Ba2ScBiN6 (P4/mmm, tetragonal) (uniaxial ε_[110] = +2.4%, ε⊥ = 0) was studied in AM05, where its electronic DOS in a window of about ±0.2 eV centered on the Fermi energy equals 1.099 states/eV per atom. SnGeSSe (P2_1/m, monoclinic) (+2% equibiaxial strain in (001)) was studied in r2SCAN+rVV10, where its mean atomic volume equals 25.0 A^3/atom.